DFT results

formula	symmetry	case	theory	result
metacinnabar (HgS)	-	+3.6% [110] uniaxial strain, lateral dimensions fixed	r²SCAN	avg. NN distance r$_{NN}$ 2.601 Å; shortest bond length from S to its first coordination sphere 2.601 Å; distance from sulfur to the furthest atom in its first coordination sphere 2.605 Å
AlIn$_{2}$Sb$_{3}$	Imm2, no. 44	+2% [100] uniaxial strain, lateral dimensions fixed	r²SCAN	avg. NN distance r$_{NN}$ 2.922 Å; shortest bond length from Al to its first coordination sphere 2.806 Å; distance from aluminum to the furthest atom in its first coordination sphere 3.727 Å
HgN$_{6}$	P2$_{1}$/c, no. 14	+1.5% biaxial strain in (100), no Poisson relaxation	rev-vdW-DF2	avg. NN distance r$_{NN}$ 1.308 Å; shortest bond length from N to its first coordination sphere 1.153 Å; distance from nitrogen to the furthest atom in its first coordination sphere 1.231 Å
Ti$_{4}$IrCo	P4/mmm, no. 123	shear strain of +1.2% between the [100] and [001] directions	GGA-PBEsol	avg. NN distance r$_{NN}$ 2.598 Å; shortest bond length from Ti to its first coordination sphere 2.551 Å; distance from titanium to the furthest atom in its first coordination sphere 3.324 Å
CsUCuSe$_{3}$	Cmcm, no. 63	+1.5% biaxial strain in (100), no Poisson relaxation	GGA-PBEsol	avg. NN distance r$_{NN}$ 2.690 Å; shortest bond length from U to its first coordination sphere 2.814 Å; distance from uranium to the furthest atom in its first coordination sphere 2.814 Å
MgCdC$_{2}$O$_{6}$	R$\bar{3}$, no. 148	keeping the MgFeC$_{2}$O$_{6}$ lattice	r²SCAN	avg. NN distance r$_{NN}$ 1.448 Å; average distance from the Cd site to its 6 nearest neighbors 2.247 Å
Sr$_{2}$Ca$_{4}$SeTe$_{5}$	C2/m, no. 12	+2% [010] uniaxial strain, lateral dimensions fixed	HSE	avg. NN distance r$_{NN}$ 3.161 Å; shortest bond length from Te to its first coordination sphere 3.195 Å; distance from tellurium to the furthest atom in its first coordination sphere 3.323 Å
MgZnGeSiAs$_{4}$	I$\bar{4}$, no. 82	+2.4% [110] uniaxial strain, lateral dimensions fixed	HSE	avg. NN distance r$_{NN}$ 2.431 Å; shortest bond length from Si to its first coordination sphere 2.376 Å; distance from silicon to the furthest atom in its first coordination sphere 2.388 Å
In$_{5}$Al$_{2}$As$_{3}$Sb$_{4}$	R3m, no. 160	keeping the Ga$_{5}$Al$_{2}$As$_{3}$Sb$_{4}$ lattice	r²SCAN	avg. NN distance r$_{NN}$ 2.516 Å; average distance from the In site to its 4 nearest neighbors 2.611 Å
Li3MgAl4	P-4m2	on the lattice of Li3MgIn4	r²SCAN	avg. NN distance r$_{NN}$ 3.011 Å; average distance from the Al site to its 10 nearest neighbors 3.057 Å
3R-MoS$_{2}$	R3m, no. 160	shear strain of +2.25% between the [11$\bar{2}$0] and [0001] directions	HSE06+D3	avg. NN distance r$_{NN}$ 2.380 Å; shortest bond length from S to its first coordination sphere 2.380 Å; distance from sulfur to the furthest atom in its first coordination sphere 2.382 Å
Ga$_{3}$AlSe$_{2}$S$_{2}$	P3m1, no. 156	+2.4% [1$\bar{1}$00] uniaxial strain, lateral dimensions fixed	HSE06+D3	avg. NN distance r$_{NN}$ 2.397 Å; shortest bond length from Al to its first coordination sphere 2.340 Å; distance from aluminum to the furthest atom in its first coordination sphere 2.499 Å
SnMoS4	-	sheet, +1.6% biaxial strain in its plane	r²SCAN	avg. NN distance r$_{NN}$ 2.446 Å; separation of the outermost nuclei along the surface normal 3.148 Å; shortest bond length from Sn to its first coordination sphere 2.605 Å; distance from tin to the furthest atom in its first coordination sphere 2.767 Å
Al	Fm-3m	+3.38% shear strain between [001] and [110]	r²SCAN	avg. NN distance r$_{NN}$ 2.791 Å; shortest bond length from Al to its first coordination sphere 2.791 Å; distance from aluminum to the furthest atom in its first coordination sphere 2.858 Å
Nb$_{3}$V	Cmcm, no. 63	-3% [001] uniaxial strain, lateral dimensions fixed	r²SCAN	avg. NN distance r$_{NN}$ 2.689 Å; shortest bond length from V to its first coordination sphere 2.663 Å; distance from vanadium to the furthest atom in its first coordination sphere 3.311 Å
RuNb3	P21/m	on the lattice of RuMo3	r²SCAN	avg. NN distance r$_{NN}$ 2.648 Å; average distance from the Nb site to its 12 nearest neighbors 2.817 Å